According to r²SCAN+rVV10, orthorhombic LaSi in Cmcm has a r2SCAN+rVV10 work of adhesion to MgO(001) of 0.55 J/m2, an interfacial energy with MgO(001) (r2SCAN+rVV10) of 1.57 J/m2 and a r2SCAN+rVV10 wetting ratio with MgO(001) of 0.32.